First-principles data

Q: What does binary-encounter-Bethe (BEB) theory on Hartree-Fock orbitals with an ωB97M-V threshold give for gaseous BMe2(OCH2CF3) (name: dimethyl(2,2,2-trifluoroethoxy)borane) (remark: not checked against measurements)?
A: The electron-impact ionization rate coefficient (Maxwellian electrons, kT = 2 eV) is 1e-16 m³/s, the electron-impact ionization rate coefficient (Maxwellian electrons, kT = 3 eV) is 1.2e-15 m³/s, the electron-impact ionization rate coefficient (Maxwellian electrons, kT = 5 eV) is 1.1e-14 m³/s and the electron-impact ionization rate coefficient (Maxwellian electrons, kT = 10 eV) is 7.3e-14 m³/s.

Q: What does binary-encounter-Bethe (BEB) theory on Hartree-Fock orbitals with an ωB97M-V threshold give for gaseous Ga(tBu)3 (name: tris(tert-butyl)gallium) (remark: not checked against measurements)?
A: The electron-impact ionization rate coefficient (Maxwellian electrons, kT = 2 eV) is 1e-15 m³/s, the electron-impact ionization rate coefficient (Maxwellian electrons, kT = 3 eV) is 7.2e-15 m³/s, the electron-impact ionization rate coefficient (Maxwellian electrons, kT = 5 eV) is 4.5e-14 m³/s and the electron-impact ionization rate coefficient (Maxwellian electrons, kT = 10 eV) is 2.4e-13 m³/s.

Task: estimate the binary-encounter-Bethe (BEB) theory on Hartree-Fock orbitals with an ωB97M-V threshold result for gaseous Ta(SiH3)F4 (name: tetrafluoro(silyl)tantalum) (remark: not checked against measurements; Hartree-Fock's electronic state may differ from DFT's).
Answer: electron-impact ionization rate coefficient (Maxwellian electrons, kT = 2 eV) 1.1e-16 m³/s, electron-impact ionization rate coefficient (Maxwellian electrons, kT = 3 eV) 1.1e-15 m³/s, electron-impact ionization rate coefficient (Maxwellian electrons, kT = 5 eV) 9e-15 m³/s and electron-impact ionization rate coefficient (Maxwellian electrons, kT = 10 eV) 5.7e-14 m³/s

Task: estimate the binary-encounter-Bethe (BEB) theory on Hartree-Fock orbitals with an ωB97M-V threshold result for gaseous Bi(NMe2)3 (name: tris(dimethylamido)bismuth) (remark: not checked against measurements).
Answer: electron-impact ionization rate coefficient (Maxwellian electrons, kT = 2 eV) 1.5e-15 m³/s, electron-impact ionization rate coefficient (Maxwellian electrons, kT = 3 eV) 8.6e-15 m³/s, electron-impact ionization rate coefficient (Maxwellian electrons, kT = 5 eV) 4.5e-14 m³/s and electron-impact ionization rate coefficient (Maxwellian electrons, kT = 10 eV) 2.1e-13 m³/s

Task: estimate the binary-encounter-Bethe (BEB) theory on Hartree-Fock orbitals with an ωB97M-V threshold result for gaseous SiCl3(dmae) (name: trichloro(2-dimethylaminoethoxy)silane) (remark: not checked against measurements).
Answer: electron-impact ionization rate coefficient (Maxwellian electrons, kT = 2 eV) 4.2e-16 m³/s, electron-impact ionization rate coefficient (Maxwellian electrons, kT = 3 eV) 3.7e-15 m³/s, electron-impact ionization rate coefficient (Maxwellian electrons, kT = 5 eV) 2.7e-14 m³/s and electron-impact ionization rate coefficient (Maxwellian electrons, kT = 10 eV) 1.5e-13 m³/s

Task: estimate the binary-encounter-Bethe (BEB) theory on Hartree-Fock orbitals with an ωB97M-V threshold result for gaseous Ir(OH)2 (name: dihydroxoiridium) (remark: not checked against measurements; Hartree-Fock's electronic state may differ from DFT's; a ground state's spin is unsure; spin-contaminated).
Answer: electron-impact ionization rate coefficient (Maxwellian electrons, kT = 2 eV) 2.1e-16 m³/s, electron-impact ionization rate coefficient (Maxwellian electrons, kT = 3 eV) 1.7e-15 m³/s, electron-impact ionization rate coefficient (Maxwellian electrons, kT = 5 eV) 1.1e-14 m³/s and electron-impact ionization rate coefficient (Maxwellian electrons, kT = 10 eV) 5.8e-14 m³/s

Q: What does binary-encounter-Bethe (BEB) theory on Hartree-Fock orbitals with an ωB97M-V threshold give for gaseous SiCl3 (name: silicon trichloride) (remark: not checked against measurements)?
A: The electron-impact ionization rate coefficient (Maxwellian electrons, kT = 2 eV) is 2.4e-16 m³/s, the electron-impact ionization rate coefficient (Maxwellian electrons, kT = 3 eV) is 2e-15 m³/s, the electron-impact ionization rate coefficient (Maxwellian electrons, kT = 5 eV) is 1.4e-14 m³/s and the electron-impact ionization rate coefficient (Maxwellian electrons, kT = 10 eV) is 8e-14 m³/s.

Q: What does binary-encounter-Bethe (BEB) theory on Hartree-Fock orbitals with an ωB97M-V threshold give for gaseous Ta(NtBu)F3 (name: (tert-butylimido)trifluorotantalum) (remark: not checked against measurements; Hartree-Fock's electronic state may differ from DFT's)?
A: The electron-impact ionization rate coefficient (Maxwellian electrons, kT = 2 eV) is 2.9e-16 m³/s, the electron-impact ionization rate coefficient (Maxwellian electrons, kT = 3 eV) is 2.5e-15 m³/s, the electron-impact ionization rate coefficient (Maxwellian electrons, kT = 5 eV) is 1.8e-14 m³/s and the electron-impact ionization rate coefficient (Maxwellian electrons, kT = 10 eV) is 1e-13 m³/s.

Q: What does binary-encounter-Bethe (BEB) theory on Hartree-Fock orbitals with an ωB97M-V threshold give for gaseous ZnEt2(py) (name: diethyl(pyridine)zinc) (remark: not checked against measurements)?
A: The electron-impact ionization rate coefficient (Maxwellian electrons, kT = 2 eV) is 9.2e-16 m³/s, the electron-impact ionization rate coefficient (Maxwellian electrons, kT = 3 eV) is 6.2e-15 m³/s, the electron-impact ionization rate coefficient (Maxwellian electrons, kT = 5 eV) is 3.6e-14 m³/s and the electron-impact ionization rate coefficient (Maxwellian electrons, kT = 10 eV) is 1.8e-13 m³/s.

Q: What does binary-encounter-Bethe (BEB) theory on Hartree-Fock orbitals with an ωB97M-V threshold give for gaseous InMe(OH)2 (name: dihydroxo(methyl)indium) (remark: not checked against measurements)?
A: The electron-impact ionization rate coefficient (Maxwellian electrons, kT = 2 eV) is 1.4e-16 m³/s, the electron-impact ionization rate coefficient (Maxwellian electrons, kT = 3 eV) is 1.3e-15 m³/s, the electron-impact ionization rate coefficient (Maxwellian electrons, kT = 5 eV) is 1e-14 m³/s and the electron-impact ionization rate coefficient (Maxwellian electrons, kT = 10 eV) is 6e-14 m³/s.

Q: What does binary-encounter-Bethe (BEB) theory on Hartree-Fock orbitals with an ωB97M-V threshold give for gaseous Ir(acac)(CO)2 (name: (acetylacetonato)dicarbonyliridium) (remark: not checked against measurements; Hartree-Fock's electronic state may differ from DFT's)?
A: The electron-impact ionization rate coefficient (Maxwellian electrons, kT = 2 eV) is 6.6e-16 m³/s, the electron-impact ionization rate coefficient (Maxwellian electrons, kT = 3 eV) is 4.6e-15 m³/s, the electron-impact ionization rate coefficient (Maxwellian electrons, kT = 5 eV) is 2.8e-14 m³/s and the electron-impact ionization rate coefficient (Maxwellian electrons, kT = 10 eV) is 1.5e-13 m³/s.

Q: What does binary-encounter-Bethe (BEB) theory on Hartree-Fock orbitals with an ωB97M-V threshold give for gaseous RhCp(CO)(CNMe) (name: carbonyl(cyclopentadienyl)(methyl isocyanide)rhodium) (remark: not checked against measurements; Hartree-Fock's electronic state may differ from DFT's)?
A: The electron-impact ionization rate coefficient (Maxwellian electrons, kT = 2 eV) is 1.4e-15 m³/s, the electron-impact ionization rate coefficient (Maxwellian electrons, kT = 3 eV) is 7.5e-15 m³/s, the electron-impact ionization rate coefficient (Maxwellian electrons, kT = 5 eV) is 3.8e-14 m³/s and the electron-impact ionization rate coefficient (Maxwellian electrons, kT = 10 eV) is 1.8e-13 m³/s.

Task: estimate the binary-encounter-Bethe (BEB) theory on Hartree-Fock orbitals with an ωB97M-V threshold result for gaseous In(SH) (name: (sulfanyl)indium) (remark: not checked against measurements).
Answer: electron-impact ionization rate coefficient (Maxwellian electrons, kT = 2 eV) 6.7e-16 m³/s, electron-impact ionization rate coefficient (Maxwellian electrons, kT = 3 eV) 4.1e-15 m³/s, electron-impact ionization rate coefficient (Maxwellian electrons, kT = 5 eV) 2e-14 m³/s and electron-impact ionization rate coefficient (Maxwellian electrons, kT = 10 eV) 8e-14 m³/s

Q: What does binary-encounter-Bethe (BEB) theory on Hartree-Fock orbitals with an ωB97M-V threshold give for gaseous BO(OH) (name: hydroxooxoboron) (remark: not checked against measurements)?
A: The electron-impact ionization rate coefficient (Maxwellian electrons, kT = 2 eV) is 3e-17 m³/s, the electron-impact ionization rate coefficient (Maxwellian electrons, kT = 3 eV) is 3.7e-16 m³/s, the electron-impact ionization rate coefficient (Maxwellian electrons, kT = 5 eV) is 3.3e-15 m³/s and the electron-impact ionization rate coefficient (Maxwellian electrons, kT = 10 eV) is 2.2e-14 m³/s.

Task: estimate the binary-encounter-Bethe (BEB) theory on Hartree-Fock orbitals with an ωB97M-V threshold result for gaseous AlBr2I (name: dibromoiodoaluminium) (remark: not checked against measurements).
Answer: electron-impact ionization rate coefficient (Maxwellian electrons, kT = 2 eV) 4.7e-16 m³/s, electron-impact ionization rate coefficient (Maxwellian electrons, kT = 3 eV) 4e-15 m³/s, electron-impact ionization rate coefficient (Maxwellian electrons, kT = 5 eV) 2.6e-14 m³/s and electron-impact ionization rate coefficient (Maxwellian electrons, kT = 10 eV) 1.2e-13 m³/s

Task: estimate the binary-encounter-Bethe (BEB) theory on Hartree-Fock orbitals with an ωB97M-V threshold result for gaseous GeH2(NMe3) (name: dihydrido(trimethylamine)germanium) (remark: not checked against measurements).
Answer: electron-impact ionization rate coefficient (Maxwellian electrons, kT = 2 eV) 1.1e-15 m³/s, electron-impact ionization rate coefficient (Maxwellian electrons, kT = 3 eV) 6e-15 m³/s, electron-impact ionization rate coefficient (Maxwellian electrons, kT = 5 eV) 2.8e-14 m³/s and electron-impact ionization rate coefficient (Maxwellian electrons, kT = 10 eV) 1.2e-13 m³/s

Task: estimate the binary-encounter-Bethe (BEB) theory on Hartree-Fock orbitals with an ωB97M-V threshold result for gaseous CFBr (name: bromofluoromethylene) (remark: not checked against measurements).
Answer: electron-impact ionization rate coefficient (Maxwellian electrons, kT = 2 eV) 1.4e-16 m³/s, electron-impact ionization rate coefficient (Maxwellian electrons, kT = 3 eV) 1.2e-15 m³/s, electron-impact ionization rate coefficient (Maxwellian electrons, kT = 5 eV) 8.2e-15 m³/s and electron-impact ionization rate coefficient (Maxwellian electrons, kT = 10 eV) 4.3e-14 m³/s

Task: estimate the binary-encounter-Bethe (BEB) theory on Hartree-Fock orbitals with an ωB97M-V threshold result for gaseous NHtBu (name: tert-butylaminyl radical) (remark: not checked against measurements; its ionization threshold is unsure).
Answer: electron-impact ionization rate coefficient (Maxwellian electrons, kT = 2 eV) 1.5e-16 m³/s, electron-impact ionization rate coefficient (Maxwellian electrons, kT = 3 eV) 1.5e-15 m³/s, electron-impact ionization rate coefficient (Maxwellian electrons, kT = 5 eV) 1.2e-14 m³/s and electron-impact ionization rate coefficient (Maxwellian electrons, kT = 10 eV) 7.4e-14 m³/s

Q: What does binary-encounter-Bethe (BEB) theory on Hartree-Fock orbitals with an ωB97M-V threshold give for gaseous Fe(C4H6)(CO)3 (name: (butadiene)tricarbonyliron) (remark: not checked against measurements; Hartree-Fock's electronic state may differ from DFT's)?
A: The electron-impact ionization rate coefficient (Maxwellian electrons, kT = 2 eV) is 5.1e-16 m³/s, the electron-impact ionization rate coefficient (Maxwellian electrons, kT = 3 eV) is 3.3e-15 m³/s, the electron-impact ionization rate coefficient (Maxwellian electrons, kT = 5 eV) is 2e-14 m³/s and the electron-impact ionization rate coefficient (Maxwellian electrons, kT = 10 eV) is 1.1e-13 m³/s.

Q: What does binary-encounter-Bethe (BEB) theory on Hartree-Fock orbitals with an ωB97M-V threshold give for gaseous Ga(NMe3) (name: (trimethylamine)gallium) (remark: not checked against measurements)?
A: The electron-impact ionization rate coefficient (Maxwellian electrons, kT = 2 eV) is 4.7e-15 m³/s, the electron-impact ionization rate coefficient (Maxwellian electrons, kT = 3 eV) is 1.5e-14 m³/s, the electron-impact ionization rate coefficient (Maxwellian electrons, kT = 5 eV) is 4.5e-14 m³/s and the electron-impact ionization rate coefficient (Maxwellian electrons, kT = 10 eV) is 1.4e-13 m³/s.

Task: estimate the binary-encounter-Bethe (BEB) theory on Hartree-Fock orbitals with an ωB97M-V threshold result for gaseous GeMeBr3 (name: tribromo(methyl)germane) (remark: not checked against measurements).
Answer: electron-impact ionization rate coefficient (Maxwellian electrons, kT = 2 eV) 3.9e-16 m³/s, electron-impact ionization rate coefficient (Maxwellian electrons, kT = 3 eV) 3.6e-15 m³/s, electron-impact ionization rate coefficient (Maxwellian electrons, kT = 5 eV) 2.5e-14 m³/s and electron-impact ionization rate coefficient (Maxwellian electrons, kT = 10 eV) 1.3e-13 m³/s

Q: What does binary-encounter-Bethe (BEB) theory on Hartree-Fock orbitals with an ωB97M-V threshold give for gaseous InMe2F (name: fluorodimethylindium) (remark: not checked against measurements)?
A: The electron-impact ionization rate coefficient (Maxwellian electrons, kT = 2 eV) is 1.6e-16 m³/s, the electron-impact ionization rate coefficient (Maxwellian electrons, kT = 3 eV) is 1.5e-15 m³/s, the electron-impact ionization rate coefficient (Maxwellian electrons, kT = 5 eV) is 1.1e-14 m³/s and the electron-impact ionization rate coefficient (Maxwellian electrons, kT = 10 eV) is 6.2e-14 m³/s.

Q: What does binary-encounter-Bethe (BEB) theory on Hartree-Fock orbitals with an ωB97M-V threshold give for gaseous MoCl2(PMe3) (name: dichloro(trimethylphosphine)molybdenum) (remark: not checked against measurements; Hartree-Fock's electronic state may differ from DFT's)?
A: The electron-impact ionization rate coefficient (Maxwellian electrons, kT = 2 eV) is 7.5e-16 m³/s, the electron-impact ionization rate coefficient (Maxwellian electrons, kT = 3 eV) is 5.5e-15 m³/s, the electron-impact ionization rate coefficient (Maxwellian electrons, kT = 5 eV) is 3.4e-14 m³/s and the electron-impact ionization rate coefficient (Maxwellian electrons, kT = 10 eV) is 1.7e-13 m³/s.

Q: What does binary-encounter-Bethe (BEB) theory on Hartree-Fock orbitals with an ωB97M-V threshold give for gaseous Ni(CO)2(NH3) (name: amminedicarbonylnickel) (remark: not checked against measurements; its ionization threshold is unsure; Hartree-Fock's electronic state may differ from DFT's)?
A: The electron-impact ionization rate coefficient (Maxwellian electrons, kT = 2 eV) is 4e-16 m³/s, the electron-impact ionization rate coefficient (Maxwellian electrons, kT = 3 eV) is 2.2e-15 m³/s, the electron-impact ionization rate coefficient (Maxwellian electrons, kT = 5 eV) is 1.2e-14 m³/s and the electron-impact ionization rate coefficient (Maxwellian electrons, kT = 10 eV) is 6.4e-14 m³/s.